Rh2Zn4GeSi (space group P-6m2), (11-20) surface, 6.1 Å film
functional: r2SCAN
remark: doubtful: the cells may differ in a second way, such as a distortion that only some of them made, so their differences needn't come from the stated change
density of states within about 0.2 eV of the Fermi level: 0.434 states/eV per atom

orthorhombic calcium metagermanate perovskite, sulfur dopant on an oxygen site (4-fold site), 1 out of 24
functional: MACE-MPA-0 (machine-learned potential)
substitution energy: 4.35 eV

Ta4FeRh (space group P4/mcc)
functional: r2SCAN
volume: 16.2 Å³/atom

gallium vanadate (GaVO4) (space group C2/m), (001) facet, 18.6 Å thick film
functional: HISS
computed band gap: 4.32 eV

In2Ge2O7 (space group Fd-3m), S substituting for O (2-fold site), 1 in 28
functional: AM05
remark: doubtful: it includes the strain energy of another functional's geometry
substitution energy: 3.67 eV

NaTl2CrCl6 (space group P-3m1), (10-10) facet, 11.9 Å thick film
functional: HSE06
computed band gap: 3.92 eV

V3P (space group I-4), (100) surface, 11.6 Å film
functional: PBEsol
computed band gap: 0.00 eV

Sr2Au4Ga3Al (space group C222), indium dopant on a gold site (site 3 of 3), 1 out of 12
functional: SevenNet-0 (machine-learned potential)
substitution energy: 0.96 eV

MgIrRhAl (space group F-43m)
functional: r2SCAN
density of states within about 0.4 eV of the Fermi level: 0.285 states/eV per atom

Sc2AsSe (space group P4/mmm), neutral antisite arsenic on the selenium sublattice, 32-atom cell, μi = μi(pure element)
functional: r²SCAN+SOC
formation energy: 0.37 eV

In4NAs2Sb (space group R3m), neutral indium vacancy defect (next to 3 As and 1 Sb), 32-atom cell, μi = μi(pure element)
functional: PBEsol
formation energy: 1.87 eV

VCl2I (space group Amm2), neutral antisite iodine on the chlorine sublattice (site 2 of 3), 32-atom cell, μi = μi(pure element)
functional: rVV10
formation energy: 0.91 eV